First-principles data

Formula & System & Functional & Remark & Result \\
\hline
niobium replacing one titanium atom 0.6 Å below the C54 TiSi2(131) surface terminated by silicon and titanium & axes a < b < c & r2SCAN+rVV10 on rescaled rev-vdW-DF2 geometries & the same calculation in rev-vdW-DF2 missed its lab check on pure metals & substitution energy of Nb for Ti relative to bulk Nb and bulk Ti 0.05 eV; solute segregation energy (zero at the corresponding site 4.6 Å deep, negative where this site is more stable) 0.09 eV \\
single Ni-for-Si substitution 3.4 Å under the mixed Si–Ti termination of TiSi(210) & axes b < c < a & RPBE on rescaled rev-vdW-DF2 geometries & the same calculation in rev-vdW-DF2 missed its lab check on pure metals & E_sub (Ni replacing Si, vs. solid Si and FM solid Ni) 0.74 eV; solute segregation energy (zero at the corresponding site 5.0 Å deep, negative where this site is more stable) -0.05 eV \\
single Sc-for-Al substitution 2.2 Å under the mixed Al–Rh termination of RhAl(110) & - & BEEF-vdW on rescaled rev-vdW-DF2 geometries & the same calculation in rev-vdW-DF2 missed its lab check on pure metals & substitution energy of Sc for Al relative to bulk Sc and bulk Al 0.11 eV; solute segregation energy (zero at the corresponding site 4.3 Å deep, negative where this site is more stable) -0.01 eV \\
amorphous W39Si23N38 with one W atom replaced by Y & mean over sites & RPBE on r2SCAN geometries & not checked against measurements; a learned potential made the glass & ΔE_sub, reference: bulk Y, bulk W -1.29 eV \\
Si-terminated hexagonal MoSi2(10-11) with one Mo atom 2.4 Å below the surface replaced by Pd & - & RPBE on rescaled rev-vdW-DF2 geometries & the same calculation in rev-vdW-DF2 missed its lab check on pure metals & substitution energy of Pd for Mo relative to bulk Pd and bulk Mo 0.73 eV; solute segregation energy (zero at the corresponding site 4.6 Å deep, negative where this site is more stable) -0.64 eV \\
Mg on Zr's site in amorphous ZrB2 & mean over sites & r2SCAN & not checked against measurements; a learned potential made the glass & ΔE_sub, reference: bulk Mg, bulk Zr 1.85 eV \\
Ir in place of one Pt atom 2.3 Å below the Pt(111) surface & - & rev-vdW-DF2 & this method missed its lab check on pure metals & substitution energy of Ir for Pt relative to bulk Ir and bulk Pt 0.24 eV; solute segregation energy (zero at the corresponding site 4.6 Å deep, negative where this site is more stable) 0.04 eV \\
Cu in place of one Al atom 2.9 Å below the Al-terminated NiAl(100) surface & - & BEEF-vdW on rescaled rev-vdW-DF2 geometries & the same calculation in rev-vdW-DF2 missed its lab check on pure metals; the clean slab may be magnetic & substitution energy of Cu for Al relative to bulk Cu and bulk Al 0.88 eV \\
Sc in place of one Ir atom 0.7 Å below the stepped Ir(211) surface & - & RPBE on rescaled rev-vdW-DF2 geometries & the same calculation in rev-vdW-DF2 missed its lab check on pure metals & substitution energy of Sc for Ir relative to bulk Sc and bulk Ir -2.78 eV; solute segregation energy (zero at the corresponding site 4.6 Å deep, negative where this site is more stable) -1.00 eV \\
amorphous WSi2 with one W atom replaced by B & mean over sites & r2SCAN & not checked against measurements; a learned potential made the glass & ΔE_sub, reference: bulk B, bulk W 1.83 eV \\
Re on Ru's site in amorphous Ru37Ta37N26 & mean over sites & r2SCAN & not checked against measurements; a learned potential made the glass; only 2 sites gave a value & ΔE_sub, reference: bulk Re, bulk Ru 0.37 eV \\
one Rh atom in Cu(110) (substitutional site, top surface layer) & - & r2SCAN+rVV10 on rescaled rev-vdW-DF2 geometries & the same calculation in rev-vdW-DF2 missed its lab check on pure metals & substitution energy of Rh for Cu relative to bulk Rh and bulk Cu 0.57 eV; solute segregation energy (zero at the corresponding site 3.7 Å deep, negative where this site is more stable) 0.64 eV \\
single Zn-for-Al substitution 2.1 Å under the mixed Al–Ru termination of RuAl(110) & - & RPBE on rescaled rev-vdW-DF2 geometries & the same calculation in rev-vdW-DF2 missed its lab check on pure metals & substitution energy of Zn for Al relative to bulk Zn and bulk Al 1.66 eV; solute segregation energy (zero at the corresponding site 4.2 Å deep, negative where this site is more stable) 0.00 eV \\
amorphous Ru50Ti50 with one Ti atom replaced by Hf & mean over sites & PBEsol on r2SCAN geometries & not checked against measurements; a learned potential made the glass; only 1 site gave a value & ΔE_sub, reference: bulk Hf, bulk Ti 0.33 eV \\
Sb at one N site 4.8 Å deep in the N-terminated ε-TaN(10-11) slab & - & rev-vdW-DF2 & this method missed its lab check on pure metals & ΔE_sub, N replaced by Sb, references gaseous SbH3 − 3/2 H2 (for Sb) and gaseous NH3 − 3/2 H2 (for N) 8.47 eV \\
Zn in place of one Ti atom in the top plane of the Ti(0001) surface & - & BEEF-vdW on rescaled rev-vdW-DF2 geometries & the same calculation in rev-vdW-DF2 missed its lab check on pure metals; magnetic, but relaxed without spin & substitution energy of Zn for Ti relative to bulk Zn and bulk Ti -0.91 eV; solute segregation energy (zero at the corresponding site 4.5 Å deep, negative where this site is more stable) -0.58 eV \\
one platinum atom incorporated on the zirconium sublattice of ZrSi2 at 4.3 Å below the silicon-terminated (021) face & axes c < a < b & rev-vdW-DF2 & this method missed its lab check on pure metals & substitution energy of Pt for Zr relative to bulk Pt and bulk Zr 2.95 eV; solute segregation energy (zero at the corresponding site 4.6 Å deep, negative where this site is more stable) 0.20 eV \\
one rhodium atom incorporated on the titanium sublattice of Al3Ti at 1.3 Å below the aluminum-terminated (110) face & - & rev-vdW-DF2 & this method missed its lab check on pure metals & substitution energy of Rh for Ti relative to bulk Rh and bulk Ti -0.37 eV; solute segregation energy (zero at the corresponding site 4.0 Å deep, negative where this site is more stable) 0.10 eV \\
Pd substituting for one Co atom in the outermost layer of the ferromagnetic Co(0001) surface & - & r2SCAN+rVV10 on rescaled rev-vdW-DF2 geometries & the same calculation in rev-vdW-DF2 missed its lab check on pure metals & Pd-for-Co substitutional energy E_subst (reference states: pure solid Pd, pure ferromagnetic solid Co) -0.30 eV; solute segregation energy (zero at the corresponding site 4.0 Å deep, negative where this site is more stable) -0.66 eV \\
H substituting for one Ni atom in the outermost layer of the ferromagnetic Ni(111) surface & H sits at the side of the vacancy, whose formation is included & BEEF-vdW on rescaled rev-vdW-DF2 geometries & the same calculation in rev-vdW-DF2 missed its lab check on pure metals; metastable, as the impurity lies lower away from the site & energy to substitute H for Ni, with H from ½ H2(g) and Ni returned to ferromagnetic Ni(s) 0.76 eV; solute segregation energy (zero at the corresponding site 4.0 Å deep, negative where this site is more stable) -0.77 eV \\
amorphous Cu50Zr50 with one Cu atom replaced by Na & mean over sites & r2SCAN & not checked against measurements; a learned potential made the glass & ΔE_sub, reference: bulk Na, bulk Cu 2.59 eV \\
Zn in place of one Ti atom 2.2 Å below the TiN(100) surface & - & BEEF-vdW on rescaled rev-vdW-DF2 geometries & the same calculation in rev-vdW-DF2 missed its lab check on pure metals & substitution energy of Zn for Ti relative to bulk Zn and bulk Ti 3.90 eV; solute segregation energy (zero at the corresponding site 4.2 Å deep, negative where this site is more stable) -0.09 eV \\
amorphous Cu50Zr50 with one Zr atom replaced by Au & mean over sites & RPBE on r2SCAN geometries & not checked against measurements; a learned potential made the glass; only 1 site gave a value & ΔE_sub, reference: bulk Au, bulk Zr -0.40 eV \\
single H-for-Co substitution 3.8 Å under the mixed Co–Si termination of CoSi2(110) & H sits at the side of the vacancy, whose formation is included & BEEF-vdW on rescaled rev-vdW-DF2 geometries & the same calculation in rev-vdW-DF2 missed its lab check on pure metals & energy to substitute H for Co, with H from ½ H2(g) and Co returned to ferromagnetic Co(s) 2.51 eV \\